1. FeBi2 (1 0 1) surface in I4/mcm, 10.9 Å thin film: GGA-PBEsol net magnetic moment μ 0.77 μ_B/atom
2. MnIrCl6 in C2: HLE17 net magnetic moment μ 0.50 μ_B/atom